1. C2H4AgN5O5 in Cc: r2SCAN+rVV10 N 2p electron count per atom (filled states) 3.3, occupied N 2p band centre relative to the VBM -6.56 eV, H 1s electron count per atom (filled states) 0.5, occupied H 1s band centre relative to the VBM -8.35 eV
2. Ba2Rh2Sn3 in C2/m: DFT (r2SCAN) Sn 5p electron count per atom (filled states) 3.0, centroid of the occupied Sn 5p PDOS (E_F = 0) -2.83 eV
3. Cu2 Y3 Zn1 in P4/mmm, #123: DFT (r2SCAN) Y 4d electron count per atom (filled states) 2.3, centroid of the occupied Y 4d PDOS (E_F = 0) -1.93 eV, Cu 3d electron count per atom (filled states) 9.7, centroid of the occupied Cu 3d PDOS (E_F = 0) -3.16 eV, Zn 3d electron count per atom (filled states) 9.9, centroid of the occupied Zn 3d PDOS (E_F = 0) -7.30 eV
4. Co1 Fr1 Se3 Yb1 in Cmcm, #63: r2SCAN+rVV10 Yb 5d electron count per atom (filled states) 2.0, Yb 4f electron count per atom (filled states) 13.4, centroid of the occupied Yb 4f PDOS (E_F = 0) -1.32 eV, Co 3d electron count per atom (filled states) 7.4, centroid of the occupied Co 3d PDOS (E_F = 0) -2.56 eV, Se 4p electron count per atom (filled states) 4.8